formula  space group  method  ΔH_f [eV per atom]
Na2AsTe2  P2_12_12_1  r2SCAN+rVV10  -0.68